Calculated properties

Task: estimate the LDA result for monoclinic Al₂CoRu [P2₁] (biaxial ε_∥ = +1.5%, (100) plane).
Answer: longest Ru–neighbour distance in the first coordination sphere 2.925 Å and out-of-plane strain ε_⊥ for the (100) orientation -1.335 %

Q: What does GGA-PBEsol give for anduoite (RuAs₂) (+0.75% strain applied along the [010] axis)?
A: The longest Ru–neighbour distance in the first coordination sphere is 2.470 Å and the average strain perpendicular to the loading direction is -0.139 %.

Q: What does r²SCAN give for orthorhombic RuBi₂PbO₆ [Pmm2] (at a pressure of 12 GPa)?
A: The longest Ru–neighbour distance in the first coordination sphere is 1.982 Å and the volumetric strain is -15.19 %.

Task: estimate the GGA-PBEsol result for monoclinic RuZrSr₂O₆ [C2/m] (+0.75% strain applied along the [100] axis).
Answer: longest Ru–neighbour distance in the first coordination sphere 1.977 Å and average strain perpendicular to the loading direction -0.234 %

Task: estimate the GGA-PBE result for orthorhombic GeRuSe₄ [Cmmm] (at a pressure of 2 GPa).
Answer: longest Ru–neighbour distance in the first coordination sphere 2.485 Å and volumetric strain -2.887 %

Task: estimate the r²SCAN result for monoclinic NiRu₂HfSi₄ [Pm] (+1% strain applied along the [001] axis).
Answer: longest Ru–neighbour distance in the first coordination sphere 3.068 Å and average strain perpendicular to the loading direction -0.455 %

Task: estimate the GGA-PBEsol result for monoclinic NiPt₂RuGe₄ [Pm] (-1.5% strain applied along the [010] axis).
Answer: longest Ru–neighbour distance in the first coordination sphere 2.997 Å and average strain perpendicular to the loading direction 0.597 %

Q: What does r²SCAN give for orthorhombic Al₃CuRu₄Nb₂ [Amm2] (biaxial ε_∥ = -0.8%, (010) plane)?
A: The longest Ru–neighbour distance in the first coordination sphere is 3.120 Å and the out-of-plane strain ε_⊥ for the (010) orientation is 0.713 %.